Simulation summary

polar orthorhombic (Pca21) ZrO2 with Ti on 12.5% of the cation sites, clamped to the polar phase's (001) plane at 0% biaxial strain, in its own lowest orientation, one quasi-random Zr28Ti4O64 cell / HSE06 on r2SCAN+rVV10 geometries (remark: not checked against measurements) / energy of the highest filled state with respect to the polar Pca2_1 film's, with the anions as the alignment reference: 0.00 eV / CBM position referenced to the CBM of the polar Pca21 film, using anion alignment: 0.00 eV